Computed values

| Crystal | Space group | Case | Method | Remark | Ionization potential [eV] |
|---|---|---|---|---|---|
| GaAl2N3 | Cc | (010) surface, 14.1 Å film | PBEsol | - | 5.83 |
| yttrium copper oxide Y2Cu2O5 | C2/m | (010) slab, thickness t = 7.8 Å | r2SCAN | - | 4.37 |
| (010)-oriented BaCaCdAsBi surface | Cmc21 | thickness t = 9.3 Å | r2SCAN | - | 2.35 |
| (11-20)-oriented ordered GeS0.5Te0.5 surface | R3m | thickness t = 8.0 Å | HSE06 | - | 5.06 |
| (11-20)-oriented ordered In0.25Ga0.75P0.75As0.25 surface | R3m | thickness t = 7.9 Å | r2SCAN | - | 5.46 |
| strontium calcium magnesium phosphide SrCaMgP2 | Cmc21 | (110) slab, thickness t = 8.2 Å | PBEsol | - | 3.09 |
| RbMgBi intermetallic | P4/nmm | (100) slab, thickness t = 9.9 Å | r2SCAN | - | 3.31 |
| lithium sulfide (Li2S) | P63/mmc | (11-20) slab, thickness t = 9.7 Å | r2SCAN | - | 5.27 |
| barium diselenite (BaSe2O5) | C2/c | two-dimensional (2D) nanosheet, number of layers: 1 | r²SCAN+D3(BJ) | - | 6.55 |
| zirconium tin selenide ZrSnSe4 | Cmc21 | two-dimensional (2D) nanosheet, number of layers: 1 | HSE06+D3(BJ) | - | 5.38 |
| magnesium zinc phosphide MgZn2P2 | P-3m1 | (11-20) slab, thickness t = 3.9 Å | WC | - | 5.07 |
| InSbSSe2 | P3m1 | two-dimensional (2D) nanosheet, 3-layer | LDA | doubtful | 4.46 |